With r2SCAN meta-GGA, we obtain for Al3Sc (scandium trialuminide) in Pm-3m (L1₂ structure, shear on (001) along [110], all other stresses relaxed) (remark: past the first instability in r2SCAN) a shortest interatomic distance d(Al–Al) at the highest stress for pairs that were neighbours before straining of 2.78 Å, a longest Al–Al bond length at peak stress (bonds as defined in the unstrained crystal) of 3.32 Å, a shortest Al–Sc bond length at peak stress among bonds present in the unstrained crystal of 2.78 Å and a longest Al-Sc distance at maximum stress among pairs that are neighbours in the undeformed lattice of 3.32 Å. With r2SCAN+rVV10, we obtain for the band of the antisymmetric N-H stretch of weakly hydrogen-bonded NH2 bonded to Hf and Si (the higher in wavenumber of 2 such; one mode per cell) at the reacting site before the step N-HfCl(NH2)2* + NH3 → N-Hf(NH2)3* + HCl (earlier: HfCl4 binds at N-H and loses Cl as HCl, then NH3 replaces the grafted group's Cl with NH2, releasing HCl (twice)) on β-Si3N4(0001) with surface densities of 6.0 nm⁻² for NH2 and 6.0 nm⁻² for NH (slab model with a cell area of 1.5 nm²) (remark: not checked against measurements) an I_IR per cell (E ⊥ surface) of 6.0 km/mol. Calculations on an ordered monolayer of the carboxylic acid C13H26O2 (R-COOH → RCOO* + H*, R = dodecyl, H* on a surface anion) on pristine MgO(100) (molecules packed at 4.55 per nm², 2 to a cell) with r2SCAN+rVV10 on rev-vdW-DF2 geometries (remark: this kind of calculation missed its lab check; such changes were mostly too negative) yield a work function change upon coating (vacuum level shift, no band bending) of 0.87 eV. Calculations on the W_C defect in C (carbon) in Fd-3m (q = +2, W relaxed off-site, no electron–phonon scattering, defect density 1e20 cm⁻³, T = 300 K, relaxation time approximation) with HSE06 (partly with r2SCAN force constants) + T-matrix and Boltzmann transport (remark: the same calculation in r2SCAN missed its lab check on dopants that give free carriers; from a small supercell, whose images affect the defect strongly) yield a vibrational frequency below which modes carry 50% of the phonon heat flux of 12 THz and a MFP at the 50% point of the phonon thermal conductivity accumulation function of 100 nm. Calculations on one additional B atom incorporated in an amorphous Ti60Ni40 matrix (in one cell, at the highest saddle of the easiest endless path, with nearby atoms Ni 1.88, Ni 1.93, Ti 2.17, Ti 2.23, Ti 2.25, Ti 2.41 Å away) with r2SCAN meta-GGA (remark: a learned potential made the glass; no mode is imaginary here, as the unstable one also moves the host) yield a boron vibrational wavenumber in the fixed host (lowest of three modes) of 386 cm⁻¹, a ν_2 of B (fixed host, ν_1 ≤ ν_2 ≤ ν_3) of 497 cm⁻¹ and a highest of the three local vibrational mode (LVM) frequencies of B in the frozen host of 701 cm⁻¹. Calculations on the decomposition of surface-bound HCOOH to surface-bound CHOH and O on Ru(0001) with 5.9 coadsorbed CH3 per nm² (periodic surface cell of 1.02 square nanometres) with r2SCAN+rVV10//rev-vdW-DF2 (remark: not checked against measurements; an adsorbed state may be short-lived) yield a reaction energy for separately adsorbed reactants and products of -0.28 eV. With r2SCAN molecular dynamics, we obtain for the recoil ejection of HfCl from the surface of chlorinated monoclinic HfO2(-111) (2.3 terminal Cl nm⁻², 6.9 bridging Cl nm⁻²) (collective outward surface-normal recoil of 22.87 eV on HfCl with its co-shared ligands, 4 Hf-O, 2 Hf-Cl and 2 Cl-Hf substrate bonds, Hf 2.16 Å below the highest atom, 1.31 nm² cell, 0 K, one trajectory) (remark: may be off, as the trajectory didn't conserve energy well) a ΔE_pot at 113.14 fs of 14.08 eV, a ΔE_pot at 149.85 fs of 14.24 eV, a ΔE_pot at 191.74 fs of 15.65 eV, a ΔE_pot at 234.13 fs of 13.77 eV, a ΔE_pot at 273.16 fs of 12.50 eV and a ΔE_pot at 316.35 fs of 13.79 eV. Calculations on Gd on Sr's site in cubic SrTiO3 in Pm-3m (with the pure elements as reservoirs) with HSE06 hybrid DFT (remark: the guest's 4f shell is frozen; not checked against measurements) yield a formation energy with the Fermi level at midgap of -2.17 eV, a defect charge state q (E_F at midgap) of 1 e and a formation energy (charge +1, Fermi level at VBM) of -3.83 eV.